Computed values

Crystal; Space group; Theory; Highest zone-centre vibration of the computed cell [cm⁻¹]; Energy of mixing from BaAu2AlSn and SrAu2AlSn in the P4/nmm structure [meV/atom]
ordered Ba0.5Sr0.5Au2AlSn; Imma, orthorhombic; MACE-MPA-0 (machine-learned potential); 256.8; 1.270